orthorhombic BAlN2 (010) (Pmn21), 20.2 Å film by HSE06@PBE (remark: doubtful: the step to a band edge, which was taken from another method's bands, may not hold here) → VBM depth below vacuum 5.0 eV
trigonal ZnHgCdSe3 (11-20) (P3m1), 6.3 Å film by HSE06 hybrid DFT → VBM depth below vacuum 6.1 eV
rhombohedral Li2HCl (11-20) (R-3m), 8.3 Å film by HSE06@PBE → VBM depth below vacuum 6.0 eV
NaZnSb (P4/nmm), (100) surface, 8.8 Å film by DFT (PBEsol) → VBM depth below vacuum 3.4 eV
α-PbO (P4/nmm), sheet, 3 layers by DFT-LDA → VBM depth below vacuum 4.5 eV
trigonal Al6SbP2As3 (10-10) (P31m), 6.0 Å film by PW91 → VBM depth below vacuum 5.4 eV
trigonal AlGaN2 (11-20) (P3m1), 7.9 Å film by RPBE → VBM depth below vacuum 5.6 eV
trigonal PbSi5C6 (10-10) (P31m), 4.8 Å film by DFT (PBEsol) → VBM depth below vacuum 5.6 eV
Sn5S7Se3 (Cm), sheet, 2 layers by PBE+D3(BJ) (remark: doubtful) → VBM depth below vacuum 6.1 eV
ZrHf2Se4STe, atomically thin sheet by DFT (PBE) → VBM depth below vacuum 5.1 eV
orthorhombic Ga2InP3 (010) (Imm2), 17.7 Å film by DFT (PBE) → VBM depth below vacuum 5.2 eV
H2NiO2 (P-3m1), sheet, 3 layers by r2SCAN meta-GGA → VBM depth below vacuum 2.8 eV